Computed values

cubic PdAl (space group P2_13, cubic), stoichiometric composition; PBEsol + transition-state theory with r²SCAN vibrations (remark: the same calculation in r2SCAN missed its lab check on diffusion in compounds); Arrhenius activation energy at 300 °C of the net-transport (not tracer) diffusivity of Pd 3.68 eV; log10 of the net-transport (not tracer) diffusivity of Pd in cm²/s at 100 °C -49.8; log10 of the net-transport (not tracer) diffusivity of Pd in cm²/s at 300 °C -32.5; log10 of the net-transport (not tracer) diffusivity of Pd in cm²/s at 400 °C -27.7
Pd2Al3 (space group P-3m1), stoichiometric crystal; r²SCAN + transition-state theory with r²SCAN vibrations (remark: this method missed its lab check on diffusion in compounds; a lower path may exist); Arrhenius activation energy at 300 °C of the net-transport (not tracer) diffusivity of Pd (along c) 3.51 eV; log10 of the net-transport (not tracer) diffusivity of Pd in cm²/s at 100 °C (along c) -47.3; log10 of the net-transport (not tracer) diffusivity of Pd in cm²/s at 300 °C (along c) -30.7; log10 of the net-transport (not tracer) diffusivity of Pd in cm²/s at 400 °C (along c) -26.2; prefactor of the net-transport (not tracer) diffusivity of Pd (along c) 1 cm²/s; activation volume of the net-transport (not tracer) diffusivity of Pd (along c) 0.95 atomic volumes